Computed values

LDA+U run on HfTi3Cr3N7 (I4mm, no. 107), O at the N position (O_{N}) (site 6 of 7), 14.3% O-doped (remark: not the ground state) finished: D(E) averaged from about 0.4 eV below to about 0.4 eV above EF = 0.368 states/eV per atom, spin polarisation near the Fermi level = 19.14 %, net spin magnetic moment per cell = 9.174 Bohr magnetons, maximum atom-resolved spin moment = 3.412 Bohr magnetons
r²SCAN run on V3Pd2 (I4/mmm, no. 139), neutral vacant vanadium site (Va_{V}) (8-fold site), 25 atoms per supercell finished: D(E) averaged from about 0.4 eV below to about 0.4 eV above EF = 0.862 states/eV per atom